Formula & Case & Functional & Remark & Result \\
\hline
amorphous SiO$_{2}$ surface bearing 4.1 OH groups per nm² & reaction O-[C4H12NSi]* + Ta(NMe2)5 → O-Ta(NMe2)4* + [C4H12NSi]NMe2 (Ta(NMe2)5 = pentakis(dimethylamido)tantalum) at a full inhibitor layer of bis(dimethylamino)dimethylsilane (bound by SiMe2(NMe2)2 + H* → SiC4H12N* + C2H7N; 2.1 per nm²), supercell area of 1.45 nm² & ωB97M-V//r2SCAN+rVV10 & not checked against measurements; a higher saddle may lie on the way; an unconfirmed saddle; one patch of a glass that a learned potential made; the slab has a lower form & transition-state energy relative to the separated reactants 2.22 eV; activation barrier from the adsorbed state 3.13 eV \\
W (110), bare & reaction SiH3(NiPr2) → SiH3* + NiPr2* (SiH3(NiPr2) = (diisopropylamino)silane) at a full inhibitor layer of butanethiol (bound by BuSH → C4H9* + S* + ½ H2; 2.7 per nm²), supercell area of 1.48 nm² & optB88-vdW//r2SCAN+rVV10 & not checked against measurements; an unconfirmed saddle; the inhibitors move aside, over an unknown barrier & transition-state energy relative to the separated reactants 0.31 eV; activation barrier from the adsorbed state 1.75 eV; change in transition-state energy due to the inhibitor (inhibited − uninhibited, most favorable site on each) 2.72 eV \\